Simulation summary

1. bare β-Si₃N₄ (0001) surface, C atom (bonded to 3 H and N; one of 6 alike) of intact adsorbed SiH(NMe2)3, at a coverage of 0.67/nm²: PBEsol ΔSCF on r²SCAN+rVV10 geometries (remark: not checked against measurements; the surface is metastable, as it has a lower form; at best metastable, as a reacted form is lower) E_B(C 1s) − E_B(C 1s, C bonded to 3 H and N in gas-phase SiH(NMe2)3) 0.44 eV
2. bare Cu(100), C atom (in CO; bonded to O, and to 4 Cu of the surface) of the adsorbed product of the step CoCp(CO)2 → Co(C5H5)(CO)* + CO*, coverage 0.99 per nm²: RPBE ΔSCF on r²SCAN+rVV10 geometries (remark: not checked against measurements; the product may have lower forms) C 1s binding energy shift vs. C bound to O and Co in gaseous CpCo(CO)2 (adsorbate-free surface's work function added) -2.73 eV
3. SiO₂(101) (α-cristobalite, single SiOH: 4.9 nm⁻²), C atom (in C3H9O3Si; bonded to 3 H and Si; one of 2 alike) of the adsorbed product of the step O-SiMe3* + O3 → O-SiMe2(OOOMe)* (earlier: SiMe3(NMe2) binds at O-H and loses NMe2 as HNMe2), at a coverage of 0.61/nm²: HSE06 ΔSCF on r²SCAN+rVV10 geometries (remark: not checked against measurements; the product may have lower forms) ΔE_B(C 1s) relative to C bound to one Si and 3 H in gaseous (CH3)3SiN(CH3)2 0.21 eV
4. a-HfO₂ (6.7 F/nm²), C atom (bonded to 3 H and Si; one of 2 alike) of intact adsorbed SiMe2(NMe2)2, at a coverage of 0.84/nm²: HSE06 ΔSCF on r²SCAN+rVV10 geometries (remark: not checked against measurements; one small patch, and a learned potential made the glass; the surface is metastable, as it has a lower form) change in C 1s binding energy from that of C bonded to one Si and 3 H in bis(dimethylamino)dimethylsilane vapour 0.98 eV
5. a-Al₂O₃ with OH coverage of 7.2 nm⁻², C atom (bonded to H, O and 2 C; one of 4 alike) of intact adsorbed Ti(OiPr)4, at a coverage of 0.45/nm²: PBEsol ΔSCF on r²SCAN+rVV10 geometries (remark: not checked against measurements; one small patch, and a learned potential made the glass; the surface is metastable, as it has a lower form; a bond of the surface opens) core-level C 1s binding-energy shift (relative to C bonded to H, O and 2 C in gaseous Ti(OiPr)4) -0.16 eV
6. p(2×2)-O/Ir(111) (0.25 ML, fcc hollow), C atom (bonded to 3 H and C) of intact adsorbed HNEtMe, at a coverage of 0.98/nm²: r²SCAN ΔSCF on r²SCAN+rVV10 geometries (remark: not checked against measurements; the hole is probably overscreened in this small cell) core-level C 1s binding-energy shift (relative to C bonded to 3 H and C in gaseous HNEtMe, after adding the adsorbate-free surface's work function) 0.10 eV, final-state (screening) part of the C 1s shift (relative to C bonded to 3 H and C in gaseous HNEtMe, after adding the adsorbate-free surface's work function) -1.59 eV
7. nitrided 4H-SiC(112̄0)/SiO₂ stack, C atom (bonded to 1 C at 1.58 Å and 3 Si at 1.91 to 1.93 Å; bonded to the added C; 2.1 Å into the 4H-SiC from the interface) at C on Si's site (charge 0; 0.9 Å into the 4H-SiC from the interface) in a stack: PBEsol ΔSCF on HSE06 geometries (remark: atoms' shifts narrowly missed their lab check; one small model of the interface) ΔBE (C 1s, same atom, with defect minus without) 0.57 eV, initial-state part of the defect-induced C 1s BE shift (same atom, with vs. without the defect) 0.63 eV, final-state (screening) contribution to the C 1s binding energy shift relative to the same atom in the defect-free structure -0.06 eV
8. bare wurtzite ZnO(10-10), C atom (in C2H6N; bonded to 3 H and N; one of 4 alike) of the adsorbed product of the step Hf(NMe2)3* → Hf(NMe2)2* + NMe2* (earlier: Hf(NMe2)4 dissociates at its bond to NMe2), coverage 0.75 per nm²: r²SCAN ΔSCF on r²SCAN+rVV10 geometries (remark: not checked against measurements; bonds had lengthened beforehand, which the equation doesn't show; the product may have lower forms) carbon 1s core-electron binding-energy shift relative to C bonded to 3 H and N in gaseous Hf(NMe2)4, averaged over 8 such atoms -0.28 eV, C 1s ΔE_i, initial-state part, relative to C bonded to 3 H and N in gaseous Hf(NMe2)4, averaged over 8 such atoms 1.01 eV, ΔBE_final(C 1s) vs. gas-phase TDMAHf, C with 3 H and N neighbours, mean over 8 such atoms -1.29 eV